Task: estimate the r2SCAN+rVV10 result for a C atom (in C10H26HfN3; bonded to 2 H, N and C; one of 5 alike) of the adsorbed product of the step O-Hf(NEt2)3* → O-Hf(NHEt)(NEt2)2* + CH2=CH2 (earlier: Hf(NEt2)4 binds at O-H and loses NEt2 as HNEt2) on hydroxylated α-cristobalite SiO2(101) (single silanols, 4.9 OH/nm²) (coverage 0.61 per nm²) (remark: the product may have lower forms).
Answer: bond length C-H 1.10 Å, bond length C-N 1.45 Å, bond length C-C 1.52 Å and height above the adsorbate-free surface's top heavy atom 2.5 Å